DFT results

According to HISS, the (100) facet of Nb₂Ni (I4/mcm) (12.3 Å film) has a calculated band gap of 0.00 eV.

At the r2SCAN level, a neutral V_Mn center in ScMnFe₄ (F4̄3m) (24-atom cell) shows an average outward movement of the atoms coordinating the defect site of 0.073 Å and a maximum change in position of a host atom of 0.105 Å.

At the LDA level, an isolated sheet of Sb₆SSe₃Te₅ (Cm) (1 layer) shows a calculated band gap of 0.59 eV.

At the PET-MAD-S 1.6 (machine-learned potential) level, AgTlS₂ (C2/m) shows a GH of 13.93 GPa, a Hill-averaged Young's modulus of 39.12 GPa, a Poisson's ratio νH in the Hill approximation of 0.405, a vL (polycrystal) of 3.403 km s⁻¹, a transverse wave speed cT in a polycrystalline solid of 1.362 km s⁻¹ and a ΘD (elastic) of 167.0 K.